Task: estimate the LAK on r²SCAN geometries result for an O atom (neighbours Zn at 2.05 Å (which has 4 O), Zn at 2.08 Å (4 O), In at 2.10 Å (5 O), In at 2.16 Å (4 O); 2.46 Å from the defect) at an O vacancy (charge +2; the missing O was bonded to 3 In and 1 Zn; nearest metals In at 2.5 Å, In at 2.6 Å, Zn at 2.7 Å, In at 2.9 Å and In at 3.4 Å) in amorphous mixed oxide of indium, gallium and zinc in the atomic proportions 3:1:1 (remark: such values missed their lab check; a learned potential made the glass).
Answer: quadrupole coupling C_Q of ¹⁷O 2.49 MHz and field-gradient asymmetry η 0.36

Task: estimate the HSE06 on r²SCAN geometries result for an O atom (bonded to 1 In, 1 Ga and 1 Zn; to 1 In, 1 Ga and 2 Zn without the defect; 2.80 Å from the defect) at interstitial H (charge +1; as a hydroxyl; nearest metals Ga at 2.4 Å, Zn at 2.4 Å, Ga at 2.9 Å, Zn at 3.0 Å and In at 3.3 Å) in amorphous In-Ga-Zn oxide (In:Ga:Zn = 2:1:2) (remark: such values missed their lab check; a learned potential made the glass; the sign means little, as η is near 1).
Answer: quadrupole coupling C_Q of ¹⁷O 4.78 MHz

Task: estimate the LAK on r²SCAN geometries result for an O atom (bonded to 2 In, 1 Ga and 1 Zn at 2.00 to 2.13 Å) in amorphous mixed oxide of indium, gallium and zinc in the atomic proportions 1:4:1 (defect-free, quenched sample 8) (remark: such values missed their lab check; a learned potential made the glass).
Answer: quadrupole coupling C_Q of ¹⁷O 1.50 MHz

Task: estimate the LAK on r²SCAN geometries result for an O atom (neighbours Ga at 1.84 Å (which has 3 O), In at 2.09 Å (5 O), Zn at 2.16 Å (4 O), In at 2.39 Å (7 O); 2.54 Å from the defect) at an O vacancy holding one H (charge -1; as H on metal; the missing O was bonded to 1 In, 1 Ga and 1 Zn; nearest metals Ga at 1.7 Å, In at 2.2 Å, Zn at 2.4 Å, Zn at 3.1 Å and Zn at 3.2 Å) in amorphous mixed oxide of indium, gallium and zinc in the atomic proportions 1:1:2 (remark: such values missed their lab check; a learned potential made the glass; it may ionize in a larger cell; metals trap two of the electrons, and in HSE06 such forms are almost never as stable as charge +1; the sign means little, as η is near 1).
Answer: quadrupole coupling C_Q of ¹⁷O -3.22 MHz and field-gradient asymmetry η 0.90

Q: What does LAK on r²SCAN geometries give for an O atom (bonded to 2 In and 2 Ga; to 1 In and 2 Ga without the defect; 3.05 Å from the defect) at an O vacancy with one H 3.0 Å away (charge -1; as H on metal; the missing O was bonded to 2 Ga and 1 Zn; the metals nearest to the vacant site are Zn at 1.8 Å, In at 2.0 Å, In at 2.5 Å, Ga at 3.3 Å and Ga at 3.5 Å) in amorphous In-Ga-Zn oxide (In:Ga:Zn = 2:3:1) (remark: such values missed their lab check; a learned potential made the glass; metals trap two of the electrons, and in HSE06 such forms are almost never as stable as charge +1; includes a lasting rearrangement of the glass)?
A: The quadrupole coupling C_Q of ¹⁷O is -2.42 MHz.

Task: estimate the LAK on r²SCAN geometries result for an O atom (bonded to 4 Zn; 2.80 Å from the defect) at interstitial H (charge +1; as a hydroxyl; nearest metals Zn at 2.4 Å, Zn at 2.4 Å, Zn at 2.5 Å, Zn at 2.6 Å and Zn at 2.8 Å) in a-GaZnO (Ga:Zn = 1:5) (remark: such values missed their lab check; a learned potential made the glass; includes a lasting rearrangement of the glass).
Answer: quadrupole coupling C_Q of ¹⁷O 2.09 MHz

Task: estimate the r2SCAN result for an O atom (of a hydroxyl; neighbours In at 2.23 Å (which has 6 O), In at 2.26 Å (5 O); H at 0.971 Å; 0.97 Å from the defect) at interstitial H (charge +1; as a hydroxyl; nearest metals In at 2.6 Å, In at 2.6 Å, In at 2.8 Å, Ga at 2.8 Å and Ga at 3.0 Å) in a-InGaO (In:Ga = 2:1) (remark: such values missed their lab check; a learned potential made the glass; the sign means little, as η is near 1).
Answer: quadrupole coupling C_Q of ¹⁷O 6.85 MHz and field-gradient asymmetry η 0.78

Q: What does r²SCAN with semicore states give for an O atom (bonded to 3 In at 2.13 to 2.17 Å) in a-InZnO (In:Zn = 5:1) (defect-free, quenched sample 6) (remark: such values missed their lab check; a learned potential made the glass)?
A: The quadrupole coupling C_Q of ¹⁷O is 3.06 MHz.